DFT results

crystal  space group  functional  remark  B/G  vl [km/s]  shear sound velocity [km/s]  mean acoustic wave velocity [km/s]  Debye temperature (ΘD) [K]  amorphous limit of the lattice thermal conductivity [W/mK]
tetragonal ScTi4Pt5  P4/mmm  r2SCAN  metallic, and in good metals electrons carry most of the heat  2.19  4.97  2.65  2.96  351  0.91
tetragonal Rh3Pt5  P4/mmm  r2SCAN  metallic, and in good metals electrons carry most of the heat  2.54  4.66  2.37  2.65  322  0.87
Fe4Ir2AlSi  P-4m2  r2SCAN  metallic, and in good metals electrons carry most of the heat  3.11  5.18  2.46  2.77  355  1.0
Ga3Sn(BO3)4  R32  r2SCAN  -  2.40  7.77  4.02  4.50  631  2.0
V2FePd6  Fmmm  r2SCAN  metallic, and in good metals electrons carry most of the heat  2.39  5.13  2.66  2.98  364  0.98
orthorhombic La2Ni2Zn  Cmmm  r2SCAN  metallic, and in good metals electrons carry most of the heat  3.31  3.50  1.62  1.83  196  0.49
monoclinic CsCO2N6  P21/c  r2SCAN  -  3.05  2.65  1.26  1.42  169  0.46
Ni3PtGa3Al  R3  r2SCAN  metallic, and in good metals electrons carry most of the heat  2.45  5.21  2.68  3.00  381  1.1
orthorhombic Ba2RhIrN2  Pmmm  r2SCAN  metallic, and in good metals electrons carry most of the heat  2.32  4.56  2.38  2.67  289  0.69
Cs2CrO4  Pnma  r2SCAN  -  2.12  3.12  1.68  1.87  201  0.47
monoclinic LaFeSi2  P21/m  r2SCAN  metallic, and in good metals electrons carry most of the heat  1.55  5.57  3.28  3.64  410  0.97
Cd3Te2Se  Cc  r2SCAN+rVV10  -  3.32  3.36  1.56  1.75  164  0.35
monoclinic C8H10Ag2N6O4S  C2/c  r2SCAN+rVV10  -  2.77  3.86  1.91  2.14  300  0.95
tetragonal Hf2Pt2InSb  I-42d  r2SCAN  -  2.18  4.33  2.31  2.58  277  0.65
Ba2NiZn  R3m  r2SCAN+rVV10  metallic, and in good metals electrons carry most of the heat  2.81  2.33  1.14  1.28  117  0.24
orthorhombic ZrAuZn2  Cmcm  r2SCAN  metallic, and in good metals electrons carry most of the heat  2.84  4.24  2.08  2.33  270  0.71